Calculated properties

Compound & Case & Theory & Result \\
\hline
transition state in the aqueous oxidation of the Ge-Ge bond of GeH(GeH3)2-GeH3 (a cluster model of germanium) by H2SO5 & 3 further explicit waters, etchant at 1 mol/L, its parts already together, one-step oxidation; at this point: 2 Ge-O bonds form, Ge-Ge breaks and O-O breaks & B3LYP-D4/C-PCM & length of the Ge–Ge bond to the leaving group 2.574 Å; imag. freq. (abs. value) 497 1/cm; incipient Ge–O bond length 2.486 Å; entering group–reaction centre–leaving group angle 60 ° \\
the first transition state in the aqueous cleavage of the Ge-Ge bond of GeH2(GeH3)-GeH3 (a cluster model of germanium) by HF2⁻ & no further explicit waters, etchant at 1 mol/L, direct path with no adduct; at this point: Ge-F forms and Ge-Ge breaks & B3LYP-D4/C-PCM & length of the Ge–Ge bond to the leaving group 2.830 Å; imag. freq. (abs. value) 92 1/cm; incipient Ge–F bond length 1.971 Å; entering group–reaction centre–leaving group angle 170 ° \\
first intermediate in the aqueous cleavage of the Ge-Ge bond of Ge(GeH3)2(OH)-GeH3 (a cluster model of germanium) by HF with H3O⁺ & 3 further explicit waters, etchant at 1 mol/L, its parts already together, associative path; at this point: adduct & B3LYP-D4/C-PCM & length of the Ge–Ge bond to the leaving group 2.444 Å; germanium–fluorine distance in the new bond 1.945 Å; entering group–reaction centre–leaving group bond angle 97 ° \\
second intermediate in the aqueous oxidation of the Ge-Ge bond of Ge(OH)F2-GeH3 (a cluster model of germanium) by peracetic acid & 3 further explicit waters, etchant at 1 mol/L, multistep oxidation; at this point: with the bond broken and nothing in its place & B3LYP-D4/C-PCM & length of the Ge–Ge bond to the leaving group 5.466 Å \\
first transition state in the aqueous oxidation of the Ge-Ge bond of Ge(GeH3)(OH)F-GeH3 (a cluster model of germanium) by H2O2 & 3 further explicit waters, etchant at 1 mol/L, multistep oxidation; at this point: Ge-O forms and 2 H transfers & B3LYP-D4/C-PCM & length of the Ge–Ge bond to the leaving group 2.449 Å; imag. freq. (abs. value) 520 1/cm; incipient Ge–O bond length 2.059 Å; entering group–reaction centre–leaving group angle 88 ° \\
second transition state in the aqueous oxidation of the Ge-Ge bond of GeH2(OH)-GeH3 (a cluster model of germanium) by H2SO5 & 3 further explicit waters, etchant at 1 mol/L, its parts already together, multistep oxidation; at this point: H transfer & B3LYP-D4/C-PCM & length of the Ge–Ge bond to the leaving group 2.436 Å; imag. freq. (abs. value) 364 1/cm \\
second intermediate in the aqueous cleavage of the Ge-Ge bond of Ge(OGeH3)2(GeH3)-GeH3 (a cluster model of germanium under its native oxide) by F⁻ & 3 further explicit waters, etchant at 1 mol/L, direct path with no adduct; at this point: with the bond broken and a new group on the center & B3LYP-D4/C-PCM & length of the Ge–Ge bond to the leaving group 4.485 Å; germanium–fluorine distance in the new bond 1.873 Å; entering group–reaction centre–leaving group bond angle 136 ° \\
third transition state in the aqueous cleavage of the Ge-Ge bond of Ge(OGeH3)3-GeH3 (a cluster model of germanium under its native oxide) by HF & 3 further explicit waters, etchant at 1 mol/L, associative path; at this point: 2 H transfers & B3LYP-D4/C-PCM & length of the Ge–Ge bond to the leaving group 4.224 Å; imag. freq. (abs. value) 193 1/cm \\
second transition state in the aqueous cleavage of the Ge-Ge bond of Ge(OH)2F-GeH3 (a cluster model of germanium) by HF & 3 further explicit waters, etchant at 1 mol/L, associative path; at this point: Ge-Ge breaks and H transfer & B3LYP-D4/C-PCM & length of the Ge–Ge bond to the leaving group 3.539 Å; imag. freq. (abs. value) 90 1/cm \\